At the HSE level, As on O's site in monoclinic HfO2 [P21/c] (on the O site with 3 Hf neighbours at a mean 2.08 Å, net spin 1 μB at charge +2 and 0 μB at charge +1, in a metastable form at charge +1) (remark: it has rearranged away from the named sites; one charge is never the lowest (negative U)) shows a transition level above valence band (+2/+1) of 2.74 eV and a transition level below conduction band (+2/+1) of 2.98 eV.
At the DD-r2SCAN level, a B vacancy in cubic boron monoarsenide [F-43m] (in its lowest form at each charge) (remark: the spin is unsure; not checked against measurements) shows a transition level above valence band (0/-1) of 0.72 eV, a pressure coefficient of the transition level's height above the valence band (0/-1) of -8 meV/GPa and a pressure coefficient of the transition level's depth below the conduction band (0/-1) of 1 meV/GPa.
According to rev-vdW-DF2, substitutional Mo at one S site next to a vacant S site in the same S plane of freestanding single-layer 2H-MoS2 (remark: such values missed their lab check) has a transition level above valence band (+1/0) of 0.37 eV, a transition level below conduction band (+1/0) of 1.35 eV, a transition level relative to the vacuum level (+1/0) of -5.79 eV, a transition level above valence band (0/-1) of 1.29 eV, a transition level below conduction band (0/-1) of 0.44 eV and a transition level relative to the vacuum level (0/-1) of -4.87 eV.
At the rev-vdW-DF2 level, Zn_In in free-standing monolayer InSe (remark: such values missed their lab check) shows a transition level above valence band (+1/0) of 0.18 eV, a transition level below conduction band (+1/0) of 1.29 eV, a transition level relative to the vacuum level (+1/0) of -5.98 eV, a transition level above valence band (0/-1) of 0.76 eV, a transition level below conduction band (0/-1) of 0.71 eV and a transition level relative to the vacuum level (0/-1) of -5.40 eV.
At the DD-RSH-CAM level, interstitial Ta in ferroelectric lithium metaniobate (remark: a lower state may be missing; spin-orbit coupling matters here, and is left out; less sure for a partly filled d or f shell; an unsure finite-size correction; the guest may have taken a host atom's site; this method missed its lab check) shows a transition level above valence band (+5/+4) of 4.81 eV and a transition level below conduction band (+5/+4) of 1.49 eV.
According to HSE, a Ga dopant on a Hf site in zircon-type hafnium(IV) silicate (remark: the host's gap may be too narrow; not checked against measurements) has a transition level above valence band (+1/-1) of 0.89 eV and a transition level below conduction band (+1/-1) of 6.32 eV.
According to r2SCAN+rVV10 + spin-orbit coupling, substitutional Sb on the Ge site in a freestanding puckered GeS monolayer (remark: such values missed their lab check) has a transition level above valence band (+1/0) of 1.02 eV, a transition level below conduction band (+1/0) of 0.94 eV, a transition level relative to the vacuum level (+1/0) of -4.32 eV, a transition level above valence band (0/-1) of 1.50 eV, a transition level below conduction band (0/-1) of 0.45 eV and a transition level relative to the vacuum level (0/-1) of -3.83 eV.
According to r2SCAN+rVV10 + spin-orbit coupling, free-standing SnO monolayer with an Au adatom (remark: such values missed their lab check) has a transition level above valence band (0/-1) of 1.68 eV, a transition level below conduction band (0/-1) of 1.73 eV, a transition level relative to the vacuum level (0/-1) of -4.18 eV, a transition level above valence band (-1/-2) of 4.09 eV, a transition level below conduction band (-1/-2) of -0.68 eV and a transition level relative to the vacuum level (-1/-2) of -1.77 eV.